formula, space group, functional, C33 [GPa], C44 [GPa], C66 [GPa], lab value
Gd3Ga5O12, Ia-3d, BEEF-vdW, 241, 79.9, 79.9, C44 90.4 GPa (garnet)